Calculated properties

alpha-V2O5 (Pmmn) by r2SCAN+rVV10 => elastic constant C44 42.5 GPa, elastic constant C55 35.4 GPa, elastic constant C66 45.3 GPa
Sn2ZnLa2 (C2/m) by r²SCAN => elastic constant C11 100 GPa, elastic constant C12 23.8 GPa, elastic constant C13 31.5 GPa, elastic constant C22 107 GPa, elastic constant C23 45.5 GPa, elastic constant C33 99.1 GPa
BaNiScS3 (P-1) by r²SCAN => elastic constant C45 0.3 GPa, elastic constant C46 -0.9 GPa, elastic constant C56 0.9 GPa
MgFe2Al10 (Cmcm) by r²SCAN => elastic constant C11 181 GPa, elastic constant C12 57.9 GPa, elastic constant C13 49.6 GPa, elastic constant C22 193 GPa, elastic constant C23 41.3 GPa, elastic constant C33 188 GPa
VP2O7 (P-1) by r2SCAN+U => elastic constant C44 37.9 GPa, elastic constant C55 45.7 GPa, elastic constant C66 62.2 GPa, elastic constant C14 18.9 GPa, elastic constant C15 5.7 GPa, elastic constant C16 12.5 GPa
NbGd3O7 (P-1) by r²SCAN => elastic constant C11 279 GPa, elastic constant C12 112 GPa, elastic constant C13 118 GPa, elastic constant C22 239 GPa, elastic constant C23 98.8 GPa, elastic constant C33 289 GPa
Ti2BaF10 (C2/c) by r²SCAN => elastic constant C44 20.8 GPa, elastic constant C55 50.8 GPa, elastic constant C66 23.5 GPa, elastic constant C15 -4.6 GPa, elastic constant C25 -11.1 GPa, elastic constant C35 -7.2 GPa
Sr4Zr4O11 (P1) by r²SCAN => elastic constant C45 7.5 GPa, elastic constant C46 -0.8 GPa, elastic constant C56 0.7 GPa